Calculated properties

Calculations on Si–O bond cleavage in Si(OH)<sub>2</sub>F-OSi(OH)<sub>3</sub> (a cluster model of SiO<sub>2</sub>) by F⁻ in aqueous solution (no explicit water beyond the model, etchant concentration 1 mol·L⁻¹, associative mechanism) with ωB97M-V/SMD//B3LYP-D4 (remark: this method missed its lab check; with so few waters the separated reactants lie too high, so the etchant seems too reactive) yield a relative Gibbs energy of the pre-reactive complex (25 °C, separated reactants as zero) of -68.3 kJ/mol, a free energy of the Si–F bond-forming transition state TS1 relative to the isolated reactants at 25 °C of -58.6 kJ/mol, a ΔG(INT) vs. separated reactants (adduct, 25 °C) of -81.7 kJ/mol, a Gibbs free energy of TS2 (Si–O bond cleavage with H transfer) relative to the separated reactants at 25 °C of -13.9 kJ/mol and a ΔG of the product complex vs. separated reactants (25 °C) of -49.4 kJ/mol.

With LC-ωPBE-D3(BJ)/SMD//B3LYP-D4, we obtain for the GeH<sub>3</sub>-H + ClO⁻ reaction (Ge–H oxidation in water) (+3 explicit H2O, 1 M etchant, 1-step oxidation) (remark: this method missed its lab check) a relative Gibbs energy of the pre-reactive complex (25 °C, separated reactants as zero) of 27.5 kJ/mol, a Gibbs energy of the transition state relative to the separated reactants (Ge-O forms, H-O forms, Ge-H breaks and O-Cl breaks, 25 °C) of 160.7 kJ/mol and a ΔG of the product complex vs. separated reactants (25 °C) of -316.5 kJ/mol.

Calculations on neutral Si–O bond hydrolysis in Si(OH)<sub>2</sub>F–OSi(OH)<sub>3</sub> (SiO<sub>2</sub> cluster model) in water (no explicit water beyond the model, etchant concentration 1 mol·L⁻¹, associative mechanism) with ωB97M-V/SMD//B3LYP-D4 (remark: this method missed its lab check) yield a relative Gibbs energy of the pre-reactive complex (25 °C, separated reactants as zero) of 3.6 kJ/mol, a free energy of the Si–O bond-forming transition state TS1 relative to the isolated reactants at 25 °C of 41.4 kJ/mol, a ΔG(INT) vs. separated reactants (adduct, 25 °C) of 37.5 kJ/mol, a Gibbs free energy of TS2 (Si–O bond cleavage with H transfer) relative to the separated reactants at 25 °C of 127.2 kJ/mol and a ΔG of the product complex vs. separated reactants (25 °C) of 29.7 kJ/mol.

Calculations on the aqueous cleavage of the Ge-Si bond of Ge(OH)-Si at a corner of a ten-atom cage cut from silicon and capped with H, as on a (111) face, with Si elsewhere (a cluster model of SiGe) by water (extra explicit H2O: 3, medium: pure water, mechanism: direct with no adduct) with LC-ωPBE-D3(BJ)/SMD//B3LYP-D4 (remark: this method missed its lab check) yield a relative Gibbs energy of the pre-reactive complex (25 °C, separated reactants as zero) of 11.4 kJ/mol, a ΔG(separated reactants → TS, 25 °C) for concerted Ge–O formation, Ge–Si cleavage and H transfer of 165.3 kJ/mol and a ΔG of the product complex vs. separated reactants (25 °C) of 23.7 kJ/mol.

With PBE0-D3(BJ)/SMD//B3LYP-D4, we obtain for Si–Si bond cleavage in the silicon cluster model SiH<sub>3</sub>-SiH<sub>3</sub> by HF<sub>2</sub>⁻ in aqueous solution (no explicit water beyond the model, etchant concentration 1 mol·L⁻¹, associative mechanism) (remark: this method missed its lab check; with so few waters the separated reactants lie too high, so the etchant seems too reactive) a relative Gibbs energy of the pre-reactive complex (25 °C, separated reactants as zero) of 27.6 kJ/mol, a free energy of the Si–F bond-forming transition state TS1 relative to the isolated reactants at 25 °C of 72.8 kJ/mol, a ΔG(INT) vs. separated reactants (adduct, 25 °C) of 50.3 kJ/mol, a Gibbs free energy of TS2 (Si–Si cleavage and H transfer) relative to the separated reactants at 25 °C of 75.7 kJ/mol and a ΔG of the product complex vs. separated reactants (25 °C) of -63.6 kJ/mol.

With PBE0-D3(BJ)/SMD//B3LYP-D4, we obtain for the aqueous Ti(OH)<sub>3</sub>-OTi(OH)<sub>3</sub> + OH⁻ reaction (Ti–O cleavage, TiO<sub>2</sub> cluster model) (hydrolytic pathway, 1 M etchant, 2 added explicit waters) (remark: this method missed its lab check; includes the metal's uptake of water; the metal may hold too few waters; forms with a further bridge, which can be much lower, were left out) a relative Gibbs energy of the pre-reactive complex (25 °C, separated reactants as zero) of -55.2 kJ/mol, a transition-state Gibbs energy with respect to the separated reactants (Ti–O scission, 25 °C) of -11.3 kJ/mol and a ΔG of the product complex vs. separated reactants (25 °C) of -29.6 kJ/mol.

Calculations on Si–Si bond cleavage by aqueous NH<sub>2</sub>O⁻ at the (111)-like Si(OH)-Si corner site of the H-terminated Si10 cage cluster (3 additional explicit water molecules, 1 M etchant, associative mechanism) with LC-ωPBE-D3(BJ)/SMD//B3LYP-D4 (remark: this method missed its lab check) yield a relative Gibbs energy of the pre-reactive complex (25 °C, separated reactants as zero) of -25.0 kJ/mol, an activation free energy ΔG‡ from the isolated reactants to TS1 at 25 °C (H transfer with formation of the Si-O bond) of 16.1 kJ/mol, a G<sub>rel</sub> of the 1st intermediate (adduct, T = 25 °C, referenced to separated reactants) of 0.2 kJ/mol, a ΔG(IM2) relative to isolated reactants (bond cleaved, new group on central atom, T = 25 °C) of 13.2 kJ/mol, a ΔG‡ for H transfer via TS3 measured from the separated reactants at 25 °C of 31.0 kJ/mol and a ΔG of the product complex vs. separated reactants (25 °C) of -68.2 kJ/mol.

With ωB97M-V/SMD//B3LYP-D4, we obtain for the cleavage of the Si–N bond of the silicon nitride cluster model Si(OH)<sub>3</sub>-NH<sub>2</sub> by HF in aqueous solution (4 additional explicit water molecules, 1 M etchant, associative mechanism) (remark: this method missed its lab check) a relative Gibbs energy of the pre-reactive complex (25 °C, separated reactants as zero) of 2.4 kJ/mol, a free energy of the Si–F bond-forming transition state TS1 relative to the isolated reactants at 25 °C of 10.1 kJ/mol, a ΔG(INT) vs. separated reactants (adduct, 25 °C) of -42.5 kJ/mol, a G<sub>rel</sub>(TS2) at 25 °C (Si–N bond rupture, isolated reactants = 0) of -26.8 kJ/mol and a ΔG of the product complex vs. separated reactants (25 °C) of -43.7 kJ/mol.

With r²SCAN-D4/SMD//B3LYP-D4, we obtain for the aqueous cleavage of the Ti-N bond of TiF3-NHTi(OH)3 (a cluster model of the oxidised surface of a nitride of Ti) by acid hydrolysis with H3O⁺ (3 further explicit waters, etchant at 1 mol/L, hydrolysis) (remark: this method missed its lab check; includes the metal's uptake of water; the metal may hold too few waters; forms with a further bridge, which can be much lower, were left out) a relative Gibbs energy of the pre-reactive complex (25 °C, separated reactants as zero) of -77.6 kJ/mol, a Gibbs free energy of the TS relative to separated reactants, Ti-N cleavage with H transfer, at 25 °C of -46.6 kJ/mol and a ΔG of the product complex vs. separated reactants (25 °C) of -143.7 kJ/mol.

Calculations on the aqueous cleavage of the Si-Br bond of Si(SiH3)3-Br (a cluster model of silicon after a halogen's etch) by acid hydrolysis with H3O⁺ (1 further explicit water, etchant at 1 mol/L, associative path) with ωB97M-V/C-PCM//B3LYP-D4 (remark: this method missed its lab check; with so few waters the separated reactants lie too high, so the etchant seems too reactive) yield a relative Gibbs energy of the pre-reactive complex (25 °C, separated reactants as zero) of 50.8 kJ/mol, a ΔG(INT) vs. separated reactants (adduct, 25 °C) of 84.6 kJ/mol and a ΔG of the product complex vs. separated reactants (25 °C) of 85.8 kJ/mol.

Calculations on oxidation of the Si-Si bond of cluster-model SiGe, Si(OH)<sub>3</sub>-Si(SiH<sub>3</sub>)(GeH<sub>3</sub>)<sub>2</sub>, by peracetic acid (PAA) in water (multistep oxidation in 1 M etchant with 3 extra explicit solvent waters) with r²SCAN-D4/SMD//B3LYP-D4 (remark: this method missed its lab check) yield a relative Gibbs energy of the pre-reactive complex (25 °C, separated reactants as zero) of 11.2 kJ/mol, an activation free energy ΔG‡ from the isolated reactants to TS1 at 25 °C (H transfer with formation of the Si-O bond) of 65.2 kJ/mol, a G<sub>rel</sub> of the 1st intermediate (adduct, T = 25 °C, referenced to separated reactants) of 43.7 kJ/mol, a Gibbs free energy of the second intermediate (adduct) relative to the separated reactants at 25 °C of 32.4 kJ/mol, a Gibbs energy of the third transition state relative to the separated reactants (Si-O forming, Si-Si breaking, O-O breaking and H transfer, 25 °C) of 28.7 kJ/mol and a ΔG of the product complex vs. separated reactants (25 °C) of -496.3 kJ/mol.

With PBE0-D3(BJ)/SMD//B3LYP-D4, we obtain for the aqueous cleavage of the Sn-O bond of Sn(CH<sub>3</sub>)(OH)<sub>2</sub>-OSn(OH)<sub>2</sub>CH<sub>3</sub> (a cluster model of a tin-oxo resist) by HF<sub>2</sub>⁻ (3 additional explicit waters, etchant concentration 1 mol/L, via initial coordination of the entering group to the metal) (remark: this method missed its lab check; includes the metal's uptake of water; the metal may hold too few waters; forms with a further bridge, which can be much lower, were left out) a relative Gibbs energy of the pre-reactive complex (25 °C, separated reactants as zero) of 9.1 kJ/mol, a relative Gibbs energy of intermediate 1 (bond intact, new group other than H2O on the metal center, 25 °C, separated reactants = 0) of -30.5 kJ/mol, a G<sub>rel</sub>(TS2) at 25 °C (Sn–F bond making, isolated reactants = 0) of -4.7 kJ/mol and a TS3 free energy vs. free reactants (Sn-O bond rupture, 25 °C) of -18.6 kJ/mol.

Calculations on the SiH<sub>2</sub>(OH)-H + HO<sub>2</sub>⁻ reaction (Si–H oxidation in water) (multistep oxidation in 1 M etchant with 3 extra explicit solvent waters) with PBE0-D3(BJ)/SMD//B3LYP-D4 (remark: this method missed its lab check) yield a relative Gibbs energy of the pre-reactive complex (25 °C, separated reactants as zero) of -12.5 kJ/mol, a free energy of the Si–O bond-forming transition state TS1 relative to the isolated reactants at 25 °C of 21.5 kJ/mol, a ΔG(INT) vs. separated reactants (adduct, 25 °C) of -5.3 kJ/mol, a ΔG(TS2) vs. separated reactants (O–H formation, Si–H and O–O scission, H transfer, 25 °C) of 39.8 kJ/mol and a ΔG of the product complex vs. separated reactants (25 °C) of -443.3 kJ/mol.

Calculations on the aqueous cleavage of the Ge-O bond of Ge(GeH3)3-OGeH3 (a cluster model of germanium's native oxide) by acid hydrolysis with H3O⁺ (3 further explicit waters, etchant at 1 mol/L, associative path) with LC-ωPBE-D3(BJ)/SMD//B3LYP-D4 (remark: this method missed its lab check) yield a relative Gibbs energy of the pre-reactive complex (25 °C, separated reactants as zero) of 14.2 kJ/mol, a ΔG(INT) vs. separated reactants (adduct, 25 °C) of 24.2 kJ/mol, a Gibbs free energy of TS2 (Ge–O bond cleavage with H transfer) relative to the separated reactants at 25 °C of 20.2 kJ/mol and a ΔG of the product complex vs. separated reactants (25 °C) of 18.3 kJ/mol.

Calculations on the cleavage of the Si–N bond of the silicon nitride cluster model Si(OH)<sub>3</sub>-NH<sub>2</sub> by NH<sub>3</sub> in aqueous solution (3 additional explicit water molecules, 1 M etchant, associative mechanism) with LC-ωPBE-D3(BJ)/SMD//B3LYP-D4 (remark: this method missed its lab check) yield a relative Gibbs energy of the pre-reactive complex (25 °C, separated reactants as zero) of 16.3 kJ/mol, a free energy of the Si–N bond-forming transition state TS1 relative to the isolated reactants at 25 °C of 52.4 kJ/mol, a ΔG(INT) vs. separated reactants (adduct, 25 °C) of 28.6 kJ/mol, a G<sub>rel</sub>(TS2) at 25 °C (Si–N bond rupture, isolated reactants = 0) of 53.6 kJ/mol and a ΔG of the product complex vs. separated reactants (25 °C) of 1.1 kJ/mol.

Calculations on Si-N bond breaking by H2O (aqueous, Si3N4 cluster model Si(NH<sub>2</sub>)<sub>2</sub>(OH)-NHSiH<sub>3</sub>) (associative mechanism, in pure water, 2 extra water molecules treated explicitly) with LC-ωPBE-D3(BJ)/SMD//B3LYP-D4 (remark: this method missed its lab check) yield a relative Gibbs energy of the pre-reactive complex (25 °C, separated reactants as zero) of 15.3 kJ/mol, a ΔG(separated reactants → TS1) for Si-O formation with 2 H transfers at 25 °C of 58.2 kJ/mol, a G<sub>rel</sub> of the 1st intermediate (adduct, T = 25 °C, referenced to separated reactants) of -4.3 kJ/mol, a G<sub>rel</sub> of the 2nd TS (H transfer, 25 °C, reference: reactants at infinite separation) of 32.5 kJ/mol, a Gibbs free energy of the second intermediate (adduct) relative to the separated reactants at 25 °C of 33.1 kJ/mol and an Int3 adduct free energy vs. free reactants (25 °C) of 15.9 kJ/mol.

With ωB97M-V/C-PCM//B3LYP-D4, we obtain for oxidation of the Si-Si bond of cluster-model SiGe, Si(OH)<sub>3</sub>-Si(GeH<sub>3</sub>)<sub>3</sub>, by peracetic acid (PAA) in water (multistep oxidation in 1 M etchant with 3 extra explicit solvent waters) (remark: this method missed its lab check) a relative Gibbs energy of the pre-reactive complex (25 °C, separated reactants as zero) of 26.7 kJ/mol, an activation free energy ΔG‡ from the isolated reactants to TS1 at 25 °C (H transfer with formation of the Si-O bond) of 87.2 kJ/mol, a G<sub>rel</sub> of the 1st intermediate (adduct, T = 25 °C, referenced to separated reactants) of 70.8 kJ/mol, a Gibbs free energy of the second intermediate (adduct) relative to the separated reactants at 25 °C of 53.0 kJ/mol, a Gibbs energy of the third transition state relative to the separated reactants (Si-O forming, Si-Si breaking, O-O breaking and H transfer, 25 °C) of 76.7 kJ/mol and a ΔG of the product complex vs. separated reactants (25 °C) of -497.4 kJ/mol.

Calculations on the aqueous Cd(OH)(H<sub>2</sub>O)<sub>2</sub>-SH + OH⁻ reaction (Cd–S cleavage, CdS cluster model) (hydrolytic pathway, 1 M etchant, 3 added explicit waters) with LC-ωPBE-D3(BJ)/SMD//B3LYP-D4 (remark: this method missed its lab check; includes the metal's uptake of water; the metal may hold too few waters) yield a relative Gibbs energy of the pre-reactive complex (25 °C, separated reactants as zero) of -9.4 kJ/mol, a ΔG‡ relative to separated reactants (Cd-O forming, Cd-S breaking, 25 °C) of 50.4 kJ/mol and a ΔG of the product complex vs. separated reactants (25 °C) of 43.4 kJ/mol.

Calculations on the aqueous cleavage of the Si-N bond of Si(OH)3-NH2 (a cluster model of silicon nitride) by water (helped by H2SO4) (3 further explicit waters, etchant at 1 mol/L, its parts already together, associative path) with r²SCAN-D4/SMD//B3LYP-D4 (remark: this method missed its lab check) yield a relative Gibbs energy of the pre-reactive complex (25 °C, separated reactants as zero) of -30.2 kJ/mol.

With PBE0-D3(BJ)/SMD//B3LYP-D4, we obtain for the aqueous cleavage of the B-O bond of B(OH)2-OSi(OH)3 (a cluster model of borosilicate glass) by H3PO4 (6 further explicit waters, etchant at 1 mol/L, associative path) (remark: this method missed its lab check) a relative Gibbs energy of the pre-reactive complex (25 °C, separated reactants as zero) of 0.4 kJ/mol, an activation free energy ΔG‡ from the isolated reactants to TS1 at 25 °C (H transfer with formation of the B-O bond) of 40.8 kJ/mol, a ΔG(INT) vs. separated reactants (adduct, 25 °C) of 26.7 kJ/mol, a Gibbs free energy of TS2 (B–O bond cleavage with H transfer) relative to the separated reactants at 25 °C of 55.8 kJ/mol and a ΔG of the product complex vs. separated reactants (25 °C) of 34.2 kJ/mol.

With ωB97M-V/SMD//B3LYP-D4, we obtain for Si–O bond cleavage in Si(OSiH<sub>3</sub>)(OH)<sub>2</sub>-OH (SiO<sub>2</sub> cluster model) by HO<sub>2</sub>⁻ in aqueous solution with the anion's O–O bond left intact (3 additional explicit water molecules, 1 M etchant, associative mechanism) (remark: this method missed its lab check) a relative Gibbs energy of the pre-reactive complex (25 °C, separated reactants as zero) of -16.4 kJ/mol, a free energy of the Si–O bond-forming transition state TS1 relative to the isolated reactants at 25 °C of 17.5 kJ/mol, a ΔG(INT) vs. separated reactants (adduct, 25 °C) of 3.7 kJ/mol, a Gibbs free energy of TS2 (Si–O bond cleavage with H transfer) relative to the separated reactants at 25 °C of 54.6 kJ/mol and a ΔG of the product complex vs. separated reactants (25 °C) of 3.3 kJ/mol.

With r²SCAN-D4/SMD//B3LYP-D4, we obtain for Si–H oxidation in Si(SiH<sub>3</sub>)(OH)<sub>2</sub>–H (Si model cluster) by ClO⁻(aq) (multistep oxidation in 1 M etchant with 3 extra explicit solvent waters) (remark: this method missed its lab check) a relative Gibbs energy of the pre-reactive complex (25 °C, separated reactants as zero) of 0.7 kJ/mol, a free energy of the Si–O bond-forming transition state TS1 relative to the isolated reactants at 25 °C of 26.8 kJ/mol, a ΔG(INT) vs. separated reactants (adduct, 25 °C) of 21.5 kJ/mol, a Gibbs energy of the second transition state relative to the separated reactants, H–O forms, Si–H breaks and O–Cl breaks, 25 °C of 26.5 kJ/mol and a ΔG of the product complex vs. separated reactants (25 °C) of -424.2 kJ/mol.

With PBE0-D3(BJ)/SMD//B3LYP-D4, we obtain for the aqueous cleavage of the Si-O bond of Si-OH at a bridgehead of the cage Si(OSiH2O)3SiH (a cluster model of SiO2) by H3PO4 (3 additional explicit water molecules, 1 M etchant, associative mechanism) (remark: this method missed its lab check) a relative Gibbs energy of the pre-reactive complex (25 °C, separated reactants as zero) of 16.6 kJ/mol, a free energy of the Si–O bond-forming transition state TS1 relative to the isolated reactants at 25 °C of 62.0 kJ/mol, a G<sub>rel</sub> of the 1st intermediate (adduct, T = 25 °C, referenced to separated reactants) of 51.2 kJ/mol, a Gibbs free energy of the second intermediate (adduct) relative to the separated reactants at 25 °C of 60.3 kJ/mol, a TS3 free energy vs. free reactants (Si-O bond rupture, 25 °C) of 64.4 kJ/mol and a ΔG of the product complex vs. separated reactants (25 °C) of 12.1 kJ/mol.

Calculations on the cluster-model (Si10, H-capped, (100)-like) edge SiH(OH)-Si bond under oxidation by H<sub>2</sub>O<sub>2</sub> with HF in aqueous solution (3 extra waters included explicitly, relative to the preassociated etchant at 1 M, multistep oxidation path) with ωB97M-V/SMD//B3LYP-D4 (remark: this method missed its lab check) yield a relative Gibbs energy of the pre-reactive complex (25 °C, separated reactants as zero) of 15.1 kJ/mol, a ΔG(separated reactants → TS1) for Si-O formation with 5 H transfers at 25 °C of 58.6 kJ/mol, a ΔG(INT) vs. separated reactants (adduct, 25 °C) of 36.1 kJ/mol, a Gibbs free energy change from the free reactants to the second transition state (Si–O bond forms as the Si–Si and O–O bonds break, with 3 hydrogen transfers) at 25 °C of 73.8 kJ/mol and a ΔG of the product complex vs. separated reactants (25 °C) of -485.8 kJ/mol.